First-principles data

| Crystal | Space group | Theory | Elastic modulus c44 [GPa] | Elastic modulus c55 [GPa] | Elastic modulus c66 [GPa] |
|---|---|---|---|---|---|
| orthorhombic MgZn | Cmcm | r2SCAN | 54.5 | 32.2 | 18.3 |